Fe3Ni2 (P4/mmm), +1.6% strain applied along the [100] axis
functional: PBEsol+DMFT
maximum dynamically screened moment of a d shell in the paramagnetic state: 2.262 μ_B
largest instantaneous d-shell moment m_inst: 2.603 μ_B